First-principles data

When the homogeneous gas reaction in which Mo(CH2CHCHCH2)2 oxidatively adds Si2H6 to afford Mo(CH2CHCHCH2)2(SiH3)2 is calculated with ωB97X-D3(BJ), the Hirshfeld stockholder charge of the first reactant's molybdenum atom is 0.45 e, the r_Si–Si (reacting bond, reactant 2) is 2.33 Å, the Mayer bond order of the reactive silicon–silicon bond in reactant 2 is 0.95 and the Hirshfeld charge of the reacting Si atom in the second reactant is 0.2 e.

We ran ωB97X-V on the gas-phase oxidative addition MoCp(CO)(NO) + HBr → MoHCpBr(CO)(NO) and found that its Hirshfeld stockholder charge of the first reactant's molybdenum atom is 0.43 e.

When the gas-phase addition Mo((CH3)3CN)2Cl2 + SiH4 → MoH(SiH3NC(CH3)3)((CH3)3CN)Cl2 is calculated with ωB97X-D3(BJ), the Hirshfeld stockholder charge of the first reactant's molybdenum atom is 0.70 e, the length of the reacting Si–H bond in the second reactant is 1.48 Å, the Mayer bond order in reactant 2 of the Si–H bond involved in the reaction is 0.96 and the Hirshfeld (stockholder) charge of silicon in the second reactant is 0.29 e.